At the PBEsol level, strontium calcium zirconium oxide (SrCaZr₂O₆) in I-42m, no. 121 (remark: doubtful: two programs disagree under PBEsol) shows a heat of formation of -3.38 eV/atom.

At the HLE17 level, AlGaTe2 in Cm shows a calculated E_gap of 1.39 eV.

At the HSE06+BSE level, zinc tetracyanoborate (ZnB₂C₈N₈) in P-3m1, no. 164 shows an E_b (lowest direct exciton) of 2.541 eV, a lowest optically allowed excitonic transition energy of 5.648 eV and a refractive index at λ = 589 nm from the Bethe–Salpeter equation of 1.633.

At the B3LYP level, calcium metavanadate (CaV₂O₆) in P-31m, no. 162 shows a calculated E_g (direct) of 3.503 eV.

According to PBEsol, iron cobalt nickel boride (Fe₂CoNiB₄) in Amm2, no. 38 ((010) in-plane biaxial strain of -1%) has a maximum first-shell B–neighbour separation r_max of 2.142 Å and a (010) out-of-plane strain of 1.149 %.

At the rev-vdW-DF2 level, tetragonal bismuth oxide bromide ((001) in-plane biaxial strain of -1.5%) shows a harmonic average of the effective mass of holes over crystal directions of 1.013 m0, an optical transition energy (median) of 5.259 eV, an elastic strain energy of 4.281 meV per atom and an average in-plane stress (σ_xx + σ_yy)/2 (tensile > 0) of -2.134 GPa.

According to SCAN, magnesium gallium oxide (Mg₂Ga₂O₅) in P6₃/mmc, no. 194 has a calculated E_g (direct) of 3.047 eV.

At the PBEsol level, BeCu3Te4 in P-43m shows a volume per atom of 23.6 Å^3/atom.